DFT results

HSE06 gives the Y<sub>Hf</sub>-Ta<sub>Hf</sub> associate in monoclinic HfO<sub>2</sub> [#14] (charge +1, spin 1/2, about C1 symmetry, nucleus: O with 3 Hf at 2.03 to 2.15 Å, 2.76 Å from the atom with the most spin) a p-projected spin magnetization within the atom's PAW sphere of 0.050 electrons.
HSE06 gives the Zn<sub>In</sub>-N<sub>O</sub> associate in c-In<sub>2</sub>O<sub>3</sub> (charge +1, spin 1/2, on the In site with 6 O at a mean 2.19 Å, about C1 symmetry, nucleus: O with 1 Zn at 2.02 Å and 3 In at 2.13 to 2.24 Å, 3.16 Å from the atom with the most spin) a p-projected spin magnetization within the atom's PAW sphere of 0.017 electrons.
HSE06 predicts that the v<sub>O</sub>-Al<sub>Zr</sub> associate in HfZrO<sub>4</sub> [#7] (polar orthorhombic phase, Hf and Zr in alternate (001) planes, charge 0, spin 1/2, on the O site with 2 Hf and 2 Zr at a mean 2.19 Å, about C1 symmetry, nucleus: O with 2 Hf at 2.04 to 2.17 Å and 1 Zr at 2.11 Å, 3.5 Å from the atom with the most spin) has a p-projected spin magnetization within the atom's PAW sphere of 0.009 electrons.
HSE06 predicts that the Cu<sub>i</sub>-Ca<sub>Al</sub> associate in α-Al<sub>2</sub>O<sub>3</sub> (charge +2, spin 1, about C1 symmetry, nucleus: O with 1 Cu at 1.92 Å and 4 Al at 1.93 to 2.13 Å, 1.92 Å from the atom with the most spin) has a p-projected spin magnetization within the atom's PAW sphere of 0.135 electrons.